According to optB88-vdW, hafnium tin sulfide (HfSnS4) [P2/m] has a cell volume per atom of 22.9 Å³ per atom.